{"formula": "Al2InP3", "sg": "P6_322", "xc": "PBEsol+D3(BJ)", "density of states within about 0.4 eV of the Fermi level [states/eV per atom]": 0.297}
{"formula": "Ba2CaScSb2", "sg": "P-4m2", "xc": "HSE06", "remark": "doubtful: the average over energy may be far from the value at the Fermi level itself, and can even change the other way", "density of states within about 0.4 eV of the Fermi level [states/eV per atom]": 0.905}
{"formula": "Ga2AlAs3", "sg": "F222", "xc": "HSE06", "density of states within about 0.4 eV of the Fermi level [states/eV per atom]": 0.278}
{"formula": "CdCrSn", "sg": "P4/nmm", "xc": "LDA", "density of states within about 0.4 eV of the Fermi level [states/eV per atom]": 0.629, "largest spin moment on one atom [μB]": 3.610}
{"formula": "IrB2", "sg": "Pmmn", "xc": "LDA", "density of states within about 0.4 eV of the Fermi level [states/eV per atom]": 0.267}
{"formula": "Sc6Sn2SiTe3", "sg": "C2/m", "case": "at p = 0.5 GPa", "xc": "vdW-DF3-opt2", "density of states within about 0.4 eV of the Fermi level [states/eV per atom]": 0.316}
{"formula": "BaPbMo2O6", "sg": "Fm-3m", "xc": "MS0", "density of states within about 0.4 eV of the Fermi level [states/eV per atom]": 0.403}
{"formula": "ordered PdIn0.75Ga0.25Sn", "sg": "P-43m", "xc": "HSE06", "density of states within about 0.4 eV of the Fermi level [states/eV per atom]": 0.327, "highest zone-centre vibration of the computed cell [cm⁻¹]": 176.0, "energy of mixing from PdInSn and PdGaSn in the F-43m structure [meV/atom]": 5.324}